Computed values

- corundum (Al2O3), Mg_Al–H_i center, total spin moment of 0 μB in the 0 charge state and 1 μB in the -1 charge state, with a metastable structure in the 0 charge state: r2SCAN meta-GGA (remark: one charge is never the lowest (negative U); from an extrapolated curve; such values missed their lab check) reorganization energy in charge state -1, from the optimized geometry of charge state 0 4.30 eV
- 4H-SiC, B_C–H_i center, quasi-cubic C site, spin moment 1 μB in charge state -1 and 0 μB in charge state -2: r2SCAN meta-GGA (remark: one charge is never the lowest (negative U); the pair isn't bound at some charges; from an extrapolated curve; such values missed their lab check) reorganization energy in charge state -2, from the optimized geometry of charge state -1 1.71 eV
- α-quartz SiO2 (space group P3221), F on O's site next to Hf on Si's site, net spin 0 μB at charge +1 and 1 μB at charge 0, in a metastable form at charge +1: r2SCAN meta-GGA (remark: it has rearranged away from the named sites; one charge is never the lowest (negative U); from an extrapolated curve; such values missed their lab check) reorganization energy in charge state 0, from the optimized geometry of charge state +1 3.52 eV
- monoclinic HfO2 (space group P21/c), V_O–H_i center, O sublattice position coordinated by 4 Hf atoms, mean separation 2.20 Å, total spin magnetization 0 μB (charge state -1), 1 μB (charge state -2): DD-r2SCAN (remark: such values missed their lab check) reorganization energy in charge state -1, from the optimized geometry of charge state -2 0.82 eV, Huang–Rhys factor in charge state -1, starting from the geometry of charge state -2 22, effective harmonic phonon energy of the q = -1 potential energy curve in the -1/-2 configuration coordinate diagram 29 meV, reorganization energy in charge state -2, from the optimized geometry of charge state -1 0.74 eV, Huang–Rhys factor in charge state -2, starting from the geometry of charge state -1 19, effective harmonic phonon energy of the q = -2 potential energy curve in the -1/-2 configuration coordinate diagram 29 meV
- wurtzite AlN (space group P63mc), Os_Al center, overall spin moment 2 μB when the defect charge is -1, 3 μB when it is -2: r2SCAN meta-GGA (remark: such values missed their lab check) reorganization energy in charge state -1, from the optimized geometry of charge state -2 0.90 eV, reorganization energy in charge state -2, from the optimized geometry of charge state -1 1.31 eV
- C (space group Fd-3m), interstitial C next to interstitial H, net spin 0 μB at charge +1 and 1 μB at charge 0: HSE06 hybrid DFT (remark: such values missed their lab check) reorganization energy in charge state +1, from the optimized geometry of charge state 0 0.11 eV, Huang–Rhys factor in charge state +1, starting from the geometry of charge state 0 1.2, effective harmonic phonon energy of the q = +1 potential energy curve in the +1/0 configuration coordinate diagram 88 meV, reorganization energy in charge state 0, from the optimized geometry of charge state +1 0.11 eV, Huang–Rhys factor in charge state 0, starting from the geometry of charge state +1 1.2, effective harmonic phonon energy of the q = 0 potential energy curve in the +1/0 configuration coordinate diagram 91 meV
- β-Ga2O3, S_O–V_Ga center, 4 O around the Ga site (mean 1.84 Å) and 3 Ga around the O site (mean 1.87 Å), M = 0 μ_B for charge +3, 1 μ_B for charge +2: HISS (remark: it has rearranged away from the named sites; the same atoms are lower as another defect; one charge is never the lowest (negative U); such values missed their lab check) reorganization energy in charge state +3, from the optimized geometry of charge state +2 1.76 eV, Huang–Rhys factor in charge state +3, starting from the geometry of charge state +2 88, effective harmonic phonon energy of the q = +3 potential energy curve in the +3/+2 configuration coordinate diagram 17 meV, effective harmonic phonon energy of the q = +2 potential energy curve in the +3/+2 configuration coordinate diagram 23 meV
- α-CaF2, Na_Ca center, overall spin moment 1 μB when the defect charge is 0, 0 μB when it is -1: HISS (remark: from an extrapolated curve; such values missed their lab check) reorganization energy in charge state 0, from the optimized geometry of charge state -1 2.26 eV, Huang–Rhys factor in charge state 0, starting from the geometry of charge state -1 46